Computed values

| compound | space group | system | method | remark | result |
|---|---|---|---|---|---|
| monoclinic Cs4Cd2Se3S | No. 8 | - | r2SCAN meta-GGA | - | mean atomic volume 38 Å³ per atom |
| rhombohedral yttrium copper selenide YCuSe2 | No. 166 | - | MACE-MPA-0 (machine-learned potential) | - | ΔHf -1.1 eV atom⁻¹ |
| trigonal magnesium yttrium arsenide Mg2YAs2 | No. 164 | - | DFT (PBEsol) | - | lowest optical phonon frequency at Γ (imaginary shown as negative) 126.8 cm^-1 |
| orthorhombic vanadium nickel silicide VNiSi | No. 74 | - | DFT (PBEsol) | without LO-TO splitting | highest phonon wavenumber at q = 0 (without LO–TO splitting) 587 cm^-1 |
| rhombohedral Ni-Ag compound Ni2Ag3 | No. 166 | - | DFT (PBEsol) | - | mean atomic volume 14 Å³ per atom |
| rhombohedral iron gold fluoride FeAuF6 | No. 148 | (10-10) in-plane biaxial strain of -1.6% | MACE-MPA-0 (machine-learned potential) | without LO-TO splitting | highest phonon wavenumber at q = 0 (without LO–TO splitting) 619 cm^-1 |
| In2Ga3AsSb4 | Imm2 | - | DFT (PBEsol) | - | calculated band gap 0.0 eV |
| rhombohedral AlBN2 | No. 160 | at a pressure of 6 GPa | SevenNet-l3i5 (machine-learned potential) | - | mean atomic volume 8 Å³ per atom |